Simulation summary

formula; symmetry; method; E_f [eV/atom]; experimental value
RbClO₄; #216; PBE; -0.62; RbClO4 (Pnma): formation enthalpy -103.87 kcal/mol (298 K)
RbFeF₅; #8; r²SCAN+U; -2.43; -
RbAg₄Br₅; #216; HSEsol; -0.63; -
CsCoBr₃; #194; PBE; -0.94; -